Relaxed structures from a DFT study of Mn on Ga's site at the perfect screw dislocation in GaAs (F-43m)

They can include metastable forms and reference structures, such as a clean host or a free molecule. Learned potentials proposed many of the starting structures, and made any amorphous part.

The defect in the dipole's cell (As288Ga287Mn, charge +2, net moment 4 μB), relaxed in r2SCAN:
576
Lattice="21.2493 -19.6576 2.0034 20.655 19.6576 -2.0062 0 0 16.0337" pbc="T T T"
Ga 30.108 10.232 -0.965
As 13.841 9.344 -0.757
As 27.777 9.466 -0.756
Ga 13.835 6.89 -0.683
As 25.469 6.18 -0.569
Ga 16.154 10.176 -0.606
Ga 23.124 10.258 -0.574
As 16.155 12.633 -0.572
Ga 25.43 13.558 -0.595
As 18.509 6.123 -0.514
Ga 20.82 6.961 -0.495
As 20.81 9.418 -0.539
As 23.115 12.717 -0.512
Ga 18.464 13.472 -0.481
Ga 18.536 3.669 -0.365
As 18.442 15.926 -0.328
Ga 20.74 16.782 -0.298
Ga 40.731 0.399 0.027
As 20.663 19.232 -0.024
Ga 5.788 0.485 0.113
Ga 30.028 0.547 0.25
As 25.706 -3.653 0.379
Ga 14.119 -2.955 0.388
As 5.687 2.926 0.39
Ga 28.022 -2.809 0.462
Ga 35.946 3.597 0.481
Ga 8.001 3.701 0.623
As 11.85 -3.881 0.698
As 33.629 2.738 0.741
As 8.008 6.168 0.734
As 30.41 -6.931 0.826
Ga 11.81 -6.297 0.781
Ga 31.291 6.956 0.921
As 10.336 9.409 0.974
As 31.292 9.414 0.991
As 9.459 -6.969 1.124
Ga 10.328 6.946 1.06
Ga 32.717 -6.116 1.174
As 28.943 6.257 1.22
Ga 12.665 10.186 1.196
As 32.703 -3.619 1.251
As 12.722 2.785 1.329
Ga 28.952 3.836 1.297
Ga 26.617 10.28 1.29
As 15.015 6.09 1.365
Ga 24.304 6.996 1.443
As 17.324 9.377 1.414
As 24.297 9.453 1.414
As 26.615 12.743 1.362
Ga 14.974 13.474 1.403
Ga 35.03 -2.855 1.535
Ga 7.04 -2.766 1.528
Ga 15.025 3.632 1.517
As 21.992 6.155 1.516
Ga 17.328 6.92 1.468
Ga 19.636 10.213 1.466
As 19.626 12.67 1.518
Ga 21.935 13.512 1.516
As 4.739 -3.638 1.585
As 26.666 2.908 1.574
As 10.709 -0.566 1.664
As 19.71 2.85 1.674
Ga 22.012 3.698 1.66
As 21.901 15.966 1.679
As 34.947 -0.379 1.884
Ga 12.941 0.37 1.919
Ga 26.625 0.44 1.893
As 17.502 -0.452 2.022
As 24.354 -0.393 1.974
Ga 2.283 0.439 2.006
Ga 19.795 0.402 1.966
Ga 37.27 0.386 2.044
As 6.955 -0.33 2.098
As 20.005 -16.809 2.31
Ga 22.307 -15.953 2.316
As 22.202 -3.688 2.285
Ga 17.569 -2.905 2.278
Ga 24.504 -2.835 2.32
As 19.924 -6.988 2.449
Ga 22.234 -6.145 2.449
As 15.269 -3.75 2.408
As 37.182 2.826 2.419
Ga 4.532 3.733 2.412
As 22.284 -13.498 2.456
Ga 17.622 -12.751 2.509
Ga 24.595 -12.659 2.524
Ga 19.932 -9.447 2.502
Ga 15.279 -6.206 2.548
As 15.303 -13.589 2.618
As 17.619 -10.288 2.557
As 24.595 -10.199 2.552
As 26.915 -6.898 2.601
As 29.275 -3.619 2.597
Ga 10.609 -2.913 2.618
Ga 26.908 -9.356 2.68
As 9.172 3.016 2.724
Ga 12.967 -9.476 2.772
As 12.969 -7.026 2.782
Ga 29.246 -6.089 2.776
Ga 32.467 3.69 2.796
Ga 30.056 0.609 2.876
As 32.471 6.14 2.874
Ga 30.113 10.251 3.048
Ga 9.072 0.611 3.07
As 11.52 6.112 3.13
As 33.917 -7.016 3.175
Ga 8.288 -6.099 3.191
Ga 11.52 3.643 3.229
Ga 31.578 -2.897 3.33
As 30.128 3.012 3.253
Ga 13.837 6.92 3.326
Ga 27.784 7.014 3.277
As 13.829 9.383 3.25
As 27.783 9.469 3.27
As 8.312 -3.627 3.365
As 25.469 6.188 3.442
Ga 16.147 10.197 3.394
Ga 23.121 10.25 3.434
As 16.139 12.659 3.423
Ga 25.426 13.549 3.406
As 36.213 -3.716 3.533
As 18.503 6.11 3.493
Ga 20.814 6.954 3.511
As 20.808 9.411 3.468
As 23.113 12.708 3.494
Ga 18.455 13.482 3.527
Ga 3.544 -2.833 3.647
As 16.214 2.81 3.58
Ga 18.525 3.654 3.644
Ga 25.489 3.732 3.562
Ga 38.524 -2.902 3.69
As 23.186 2.889 3.681
As 18.427 15.938 3.682
Ga 20.728 16.789 3.715
As 27.933 -0.327 3.867
As 38.485 -0.453 3.98
As 3.386 -0.393 3.996
As 20.963 -0.421 3.991
Ga 16.26 0.371 3.967
Ga 23.241 0.439 3.961
Ga 33.931 0.399 4.047
Ga 40.767 0.406 4.016
As 20.647 19.239 4.009
As 13.933 -0.481 4.07
Ga 5.652 0.441 4.077
As 23.479 -16.77 4.297
Ga 18.833 -15.99 4.345
As 18.74 -3.724 4.295
Ga 21.039 -2.873 4.263
As 31.696 -0.556 4.286
Ga 18.763 -6.18 4.448
As 25.699 -3.632 4.383
Ga 14.076 -2.926 4.395
Ga 28.003 -2.764 4.437
As 5.707 2.91 4.4
As 18.807 -13.535 4.492
As 25.762 -13.47 4.534
Ga 21.118 -12.693 4.469
As 21.109 -10.235 4.508
Ga 23.423 -9.396 4.54
As 16.455 -7.018 4.538
As 23.416 -6.936 4.476
Ga 35.986 3.641 4.483
Ga 16.459 -9.474 4.578
Ga 25.73 -6.094 4.563
Ga 14.146 -12.753 4.666
Ga 28.074 -12.65 4.701
As 14.148 -10.303 4.728
As 28.077 -10.196 4.705
As 11.742 -3.661 4.684
As 33.679 2.802 4.678
Ga 7.994 3.836 4.683
As 30.413 -6.963 4.84
Ga 11.759 -6.146 4.782
As 7.985 6.258 4.758
Ga 30.402 -9.419 4.93
Ga 31.279 6.958 4.934
As 10.337 9.414 4.985
As 31.286 9.414 5.002
As 9.45 -6.943 5.141
Ga 10.331 6.956 5.067
Ga 32.764 -6.29 5.182
As 28.961 6.167 5.24
Ga 12.664 10.182 5.24
As 32.809 -3.875 5.251
Ga 28.958 3.7 5.346
Ga 26.605 10.29 5.298
As 12.715 2.735 5.367
As 15.008 6.074 5.368
As 17.32 9.376 5.41
As 24.292 9.449 5.424
As 26.599 12.743 5.374
Ga 14.98 13.445 5.433
Ga 7.059 -2.809 5.503
Ga 15.021 3.608 5.532
As 21.986 6.155 5.524
Ga 17.323 6.915 5.471
Ga 24.298 6.991 5.454
Ga 19.635 10.213 5.471
As 19.628 12.672 5.52
Ga 21.94 13.516 5.521
As 4.745 -3.654 5.585
Ga 35.076 -2.944 5.569
As 26.643 2.924 5.582
Ga 9.034 0.558 5.677
As 19.709 2.85 5.679
Ga 22.012 3.701 5.664
As 21.91 15.974 5.681
Ga 26.746 0.482 5.847
As 35.147 -0.498 5.935
Ga 19.779 0.4 5.943
As 17.498 -0.46 5.969
As 6.827 -0.388 6.029
As 24.441 -0.377 5.976
Ga 37.387 0.38 6.035
Ga 12.844 0.329 6.135
Ga 2.282 0.439 6.057
As 20.013 -16.805 6.313
Ga 22.312 -15.957 6.321
As 22.213 -3.678 6.301
Ga 17.56 -2.909 6.272
Ga 24.515 -2.822 6.336
As 15.261 -3.758 6.389
As 37.199 2.813 6.414
Ga 4.53 3.731 6.395
As 22.29 -13.501 6.463
Ga 17.633 -12.73 6.52
Ga 24.599 -12.66 6.533
Ga 19.94 -9.436 6.514
As 19.931 -6.977 6.462
Ga 15.277 -6.214 6.544
Ga 22.242 -6.137 6.461
As 15.321 -13.561 6.634
As 17.627 -10.272 6.571
As 24.591 -10.204 6.559
As 26.903 -6.924 6.603
As 29.227 -3.65 6.572
Ga 12.962 -9.478 6.749
Ga 26.909 -9.383 6.682
As 12.959 -7.023 6.73
As 9.165 2.871 6.657
Ga 29.222 -6.108 6.772
Ga 10.608 -3.014 6.831
Ga 32.437 3.65 6.809
As 31.653 -0.583 6.884
As 32.461 6.113 6.872
Ga 31.565 -3.01 7.135
As 10.691 -0.588 7.087
As 11.503 6.101 7.134
Ga 30.106 10.239 7.059
As 33.914 -7.025 7.248
Ga 8.268 -6.106 7.214
Ga 11.474 3.639 7.206
As 30.122 2.882 7.331
Ga 13.834 6.887 7.333
Ga 27.774 7.021 7.251
As 13.84 9.34 7.258
As 27.775 9.469 7.263
As 8.269 -3.648 7.405
As 25.467 6.181 7.449
Ga 16.154 10.169 7.405
Ga 23.124 10.257 7.443
As 16.155 12.623 7.434
Ga 25.43 13.557 7.422
As 18.508 6.124 7.501
Ga 20.819 6.961 7.521
As 20.809 9.418 7.477
As 23.114 12.716 7.505
Ga 18.461 13.47 7.535
As 36.217 -3.759 7.582
Ga 3.558 -2.826 7.649
As 16.238 2.817 7.595
Ga 25.485 3.725 7.597
Ga 38.515 -2.91 7.714
As 23.178 2.889 7.687
Ga 18.536 3.67 7.651
As 18.439 15.926 7.688
Ga 20.736 16.781 7.72
As 27.782 -0.39 7.945
Ga 33.804 0.332 7.856
Ga 23.229 0.437 7.935
As 38.457 -0.464 8.033
As 3.482 -0.382 8.016
As 20.934 -0.417 7.986
Ga 16.424 0.38 7.97
As 20.649 19.23 8.005
As 14.184 -0.503 8.057
Ga 40.734 0.401 8.05
Ga 5.786 0.483 8.134
As 23.474 -16.766 8.311
As 18.724 -3.718 8.301
Ga 21.025 -2.869 8.267
Ga 29.987 0.565 8.281
Ga 18.84 -15.988 8.353
As 25.7 -3.654 8.395
Ga 14.12 -2.954 8.405
As 5.684 2.923 8.41
As 18.812 -13.536 8.498
As 25.764 -13.47 8.546
Ga 21.12 -12.696 8.475
As 21.11 -10.239 8.516
Ga 23.422 -9.402 8.55
As 16.441 -7.012 8.548
As 23.413 -6.945 8.487
Ga 18.753 -6.176 8.456
Ga 28.013 -2.812 8.474
Ga 35.978 3.606 8.47
Ga 16.448 -9.471 8.588
Ga 25.726 -6.11 8.57
As 33.671 2.731 8.645
Ga 7.999 3.697 8.642
Ga 14.132 -12.744 8.674
Ga 28.07 -12.63 8.746
As 14.127 -10.281 8.737
As 28.076 -10.18 8.73
As 11.851 -3.88 8.716
As 30.403 -6.948 8.843
Ga 11.811 -6.296 8.8
As 8.005 6.163 8.752
Ga 30.408 -9.411 8.942
Ga 31.291 6.953 8.942
As 10.332 9.399 8.993
As 31.293 9.412 9.012
As 9.458 -6.964 9.145
Ga 10.325 6.939 9.078
Ga 32.714 -6.154 9.195
As 28.942 6.258 9.236
Ga 12.662 10.169 9.216
As 32.702 -3.672 9.273
As 12.722 2.785 9.346
Ga 28.955 3.837 9.31
Ga 26.616 10.28 9.309
As 15.014 6.09 9.383
As 17.322 9.376 9.43
As 24.296 9.453 9.432
As 26.615 12.742 9.38
Ga 14.982 13.426 9.424
Ga 7.04 -2.768 9.546
Ga 15.025 3.632 9.534
As 21.991 6.155 9.533
Ga 17.328 6.919 9.484
Ga 24.303 6.996 9.461
Ga 19.635 10.212 9.482
As 19.625 12.669 9.534
Ga 21.934 13.511 9.532
As 4.739 -3.639 9.602
Ga 35.033 -2.93 9.576
As 26.667 2.906 9.589
As 10.709 -0.567 9.681
As 19.709 2.851 9.691
Ga 22.012 3.698 9.678
As 21.9 15.965 9.696
As 34.897 -0.489 9.914
Ga 12.942 0.37 9.937
Ga 26.608 0.436 9.902
As 17.502 -0.451 10.04
As 24.341 -0.395 9.99
Ga 2.273 0.437 10.031
Ga 19.795 0.403 9.985
Ga 37.216 0.369 10.031
As 6.956 -0.332 10.117
As 20.007 -16.807 10.327
Ga 22.308 -15.953 10.335
As 22.198 -3.689 10.303
Ga 17.569 -2.905 10.296
Ga 24.499 -2.837 10.337
As 15.269 -3.75 10.426
As 37.164 2.808 10.428
Ga 4.528 3.73 10.431
As 22.284 -13.498 10.473
Ga 17.625 -12.746 10.524
Ga 24.594 -12.662 10.541
Ga 19.933 -9.446 10.52
As 19.924 -6.987 10.466
Ga 22.233 -6.145 10.466
As 15.31 -13.586 10.627
As 17.621 -10.286 10.574
As 24.592 -10.203 10.569
As 26.908 -6.906 10.618
Ga 15.279 -6.206 10.566
As 29.258 -3.635 10.607
Ga 10.61 -2.913 10.636
Ga 26.904 -9.362 10.697
As 9.172 3.015 10.742
Ga 12.967 -9.477 10.791
As 12.969 -7.027 10.8
Ga 29.236 -6.102 10.789
Ga 32.483 3.623 10.791
Ga 30.017 0.61 10.869
As 32.48 6.092 10.873
Ga 9.073 0.61 11.088
As 11.519 6.109 11.149
Ga 30.115 10.244 11.068
As 33.916 -7.039 11.198
Ga 8.289 -6.099 11.212
Ga 11.519 3.642 11.248
Ga 31.562 -2.941 11.329
As 30.128 3.005 11.265
Ga 13.837 6.917 11.346
Ga 27.784 7.011 11.294
As 13.829 9.378 11.273
As 27.783 9.467 11.288
As 8.312 -3.627 11.384
Ga 16.15 10.186 11.418
Ga 25.426 13.548 11.423
As 36.23 -3.784 11.546
As 18.501 6.111 11.511
As 25.47 6.187 11.459
Ga 20.813 6.954 11.528
As 20.807 9.411 11.485
Ga 23.12 10.25 11.451
As 16.143 12.642 11.451
As 23.112 12.707 11.511
Ga 18.455 13.478 11.545
As 16.214 2.81 11.597
Ga 25.491 3.731 11.578
Ga 38.518 -2.913 11.71
Ga 3.543 -2.835 11.664
As 23.187 2.888 11.699
Ga 18.524 3.654 11.661
As 18.427 15.934 11.699
Ga 20.727 16.786 11.732
As 27.915 -0.333 11.877
As 38.422 -0.463 11.994
As 3.385 -0.395 12.014
As 20.962 -0.422 12.011
Ga 16.26 0.371 11.985
Ga 23.24 0.438 11.981
Ga 40.723 0.397 12.038
As 20.636 19.236 12.018
As 13.933 -0.481 12.088
Ga 33.9 0.335 12.078
Ga 5.652 0.441 12.094
As 31.653 -0.588 12.226
As 23.474 -16.772 12.318
As 18.738 -3.726 12.313
Ga 21.038 -2.874 12.281
Ga 18.819 -16.003 12.361
As 25.695 -3.635 12.4
Ga 14.075 -2.927 12.412
As 5.707 2.909 12.418
As 18.8 -13.545 12.508
Ga 21.111 -12.7 12.486
As 21.106 -10.241 12.526
As 23.413 -6.939 12.494
Ga 18.761 -6.182 12.465
Ga 27.998 -2.768 12.452
Ga 35.974 3.618 12.5
As 25.758 -13.473 12.552
Ga 16.457 -9.479 12.595
Ga 23.42 -9.4 12.558
As 16.453 -7.022 12.556
Ga 25.727 -6.097 12.58
Ga 14.146 -12.768 12.678
Ga 28.071 -12.654 12.719
As 14.146 -10.314 12.745
As 28.072 -10.202 12.722
As 11.742 -3.662 12.702
As 33.676 2.752 12.7
Ga 7.994 3.836 12.701
Ga 11.759 -6.148 12.8
As 7.985 6.258 12.775
Ga 30.397 -9.427 12.947
As 30.405 -6.974 12.855
Ga 31.291 6.924 12.943
As 10.337 9.415 13.003
As 31.291 9.39 13.015
Ga 10.331 6.957 13.085
As 9.451 -6.948 13.161
Ga 32.754 -6.308 13.197
As 32.793 -3.897 13.262
As 28.964 6.16 13.256
Ga 12.663 10.185 13.259
Ga 26.604 10.289 13.315
As 12.715 2.735 13.384
Ga 28.962 3.694 13.364
As 15.009 6.073 13.388
As 17.321 9.374 13.435
As 24.292 9.448 13.441
As 26.599 12.742 13.391
Ga 7.059 -2.809 13.519
As 21.986 6.155 13.541
Ga 17.324 6.914 13.492
Ga 24.298 6.99 13.471
Ga 19.636 10.212 13.489
As 19.63 12.671 13.538
Ga 14.981 13.44 13.458
Ga 21.941 13.516 13.538
As 4.745 -3.655 13.601
Ga 35.081 -3.02 13.559
As 26.646 2.92 13.599
Ga 15.022 3.608 13.55
Ga 9.037 0.558 13.693
As 19.709 2.85 13.696
Ga 22.012 3.701 13.681
As 21.912 15.973 13.697
Ga 26.753 0.479 13.868
As 35.075 -0.613 13.977
As 17.498 -0.461 13.987
As 6.83 -0.388 14.045
As 24.445 -0.379 13.997
Ga 19.779 0.399 13.962
Ga 37.313 0.342 14.076
Ga 2.275 0.439 14.069
Ga 12.844 0.329 14.152
As 19.993 -16.813 14.335
Ga 22.298 -15.963 14.34
As 22.213 -3.68 14.319
Ga 17.559 -2.911 14.29
As 15.26 -3.761 14.406
Ga 24.517 -2.824 14.354
As 37.161 2.787 14.447
Ga 4.528 3.732 14.411
As 22.283 -13.506 14.48
Ga 17.626 -12.741 14.536
Ga 19.936 -9.441 14.531
As 19.929 -6.982 14.48
Ga 22.24 -6.139 14.478
As 15.314 -13.58 14.65
Ga 24.595 -12.663 14.551
As 17.623 -10.282 14.588
As 24.59 -10.205 14.576
As 26.905 -6.92 14.62
Ga 15.276 -6.217 14.561
As 29.23 -3.64 14.585
Ga 26.909 -9.381 14.699
As 12.959 -7.03 14.747
As 9.166 2.872 14.674
Ga 12.961 -9.487 14.764
Ga 29.227 -6.101 14.788
Ga 10.607 -3.014 14.847
As 31.658 -0.546 14.764
Ga 32.441 3.606 14.863
As 32.468 6.085 14.894
Ga 31.57 -2.964 15.131
As 10.691 -0.588 15.103
Ga 8.268 -6.107 15.23
Ga 11.475 3.641 15.223
As 11.505 6.103 15.151
As 33.912 -7.019 15.267
Ga 27.777 7.018 15.268
As 8.269 -3.649 15.422
As 30.115 2.875 15.356
As 36.216 -3.764 15.604
As 16.238 2.816 15.612
Ga 25.486 3.724 15.613
Ga 38.515 -2.915 15.732
Ga 3.56 -2.826 15.665
As 23.179 2.888 15.704
Mn 33.765 0.378 15.86
As 3.485 -0.381 16.024
As 20.937 -0.418 16.004
As 27.802 -0.389 15.969
Ga 16.423 0.379 15.987
Ga 23.234 0.436 15.955
As 14.183 -0.504 16.074
As 38.453 -0.468 16.052
As 23.471 -16.767 16.327
As 18.724 -3.719 16.318
Ga 21.025 -2.87 16.284
Ga 18.812 -16.008 16.377
As 18.8 -13.55 16.516
Ga 21.111 -12.704 16.492
As 21.107 -10.245 16.533
As 23.414 -6.946 16.504
Ga 18.751 -6.178 16.473
As 25.765 -13.468 16.563
Ga 16.446 -9.476 16.604
Ga 23.42 -9.404 16.567
As 16.44 -7.016 16.565
Ga 25.728 -6.109 16.587
Ga 14.131 -12.755 16.69
As 28.08 -10.174 16.747
Ga 28.072 -12.625 16.762
As 14.126 -10.289 16.754
Ga 30.413 -9.399 16.958
